compound & symmetry & system & functional & distance between the Al-Sc neighbours that the load stretches most (at 0% tensile strain) [Å] & distance between the Al-Sc neighbours that the load stretches most (at 1% tensile strain) [Å] & distance between the Al-Sc neighbours that the load stretches most (at 2.5% tensile strain) [Å] & distance between the Al-Sc neighbours that the load stretches most (at 5% tensile strain) [Å] & distance between the Al-Sc neighbours that the load stretches most (at 7.5% tensile strain) [Å] & distance between the Al-Sc neighbours that the load stretches most (at 10% tensile strain) [Å] \\
\hline
Al3Sc & Pm-3m & L12 structure, in tension along [211], other stresses relaxed & r²SCAN & 2.887 & 2.908 & 2.939 & 2.991 & 3.045 & 3.098 \\